PBE gives γ′-Fe4C (spins alternating (111) planes) a mean atomic volume of 10.8 Å³ per atom. GFN1-xTB (tight binding) predicts that Ga7AlP2As6 (space group R3) (remark: without LO-TO splitting) has a maximum zone-center phonon frequency (no LO-TO splitting) of 388 cm^-1. PBE0 gives Hg2ZnTe3 (space group I-4m2, tetragonal) a calculated minimum direct energy gap of 0.936 eV. r2SCAN gives SnMo3Te8 (space group Pm, monoclinic) a D(E) averaged from about 0.4 eV below to about 0.4 eV above E_F of 0.468 states/eV per atom. PBE+D3(BJ) predicts that Sc2CO5 (space group Imm2, orthorhombic) has a D_calc of 3.256 g/cc, a mean NN distance of 1.643 Å, an a-axis length of 3.226 Å, a unit-cell edge length b of 4.360 Å, a c of 13.19 Å and a first-shell ⟨d⟩ at the Sc site of 2.192 Å. WC predicts that a two-dimensional structure of B2PN (-1.5% biaxial strain in its plane) has an IP of 4.67 eV. PBE+D3(BJ) gives GaBP2 (space group R3m) a m_e* of 0.33 m0. PBEsol gives SrCaCd4Bi4 (space group P2/m, monoclinic) an a-axis length of 7.718 Å, a unit-cell edge length b of 4.806 Å, a c of 8.276 Å, a D_calc of 7.646 g/cc, a mean NN distance of 3.018 Å and a conventional unit cell angle β of 90.19 deg. PBE gives Ni9Zn3B2C3 (space group P-62m, hexagonal) a net spin moment of 0.00 μB per atom. PBE+rVV10L gives ZrNbC2 (space group P4/mmm, tetragonal) (on the lattice of TiNbC2) a calculated band gap of 0.00 eV. r2SCAN gives MoRuPt4Si6 (space group Pm) a D(E) averaged from about 0.4 eV below to about 0.4 eV above E_F of 0.269 states/eV per atom. HSE06 predicts that β-sodium disulfide has a calculated band gap of 2.37 eV.